[HSE06] monoclinic ZrO2 (P21/c), Cl on O's site next to La on Zr's site, charge +1, spin 1/2, on the O site with 3 Zr at a mean 2.09 Å, about C1 symmetry, nucleus: Zr with 6 O at 2.04 to 2.23 Å and 1 Cl at 2.60 Å, 4.94 Å from the atom with the most spin (remark: this charge is never the stable one; the isotropic part lacks core polarization): axial ⁹¹Zr hyperfine coupling b (A∥ = a + 2b) = -3.44 MHz
[DD-PBE0 on HSE06 geometries] HfZrO4 (HZO) (Pc), Y substituting for Hf, polar orthorhombic phase, Hf and Zr in alternate (001) planes, charge 0, spin 1/2, about C1 symmetry, nucleus: Zr with 7 O at 2.05 to 2.23 Å, 3.16 Å from the atom with the most spin (remark: a lower, rearranged state exists; the defect's images may have set the spin's place; the isotropic part lacks core polarization): axial ⁹¹Zr hyperfine coupling b (A∥ = a + 2b) = -0.37 MHz